{"formula": "YAlBN3", "sg": "P3m1", "xc": "DFT-r2SCAN", "volume [A^3/atom]": 11.3}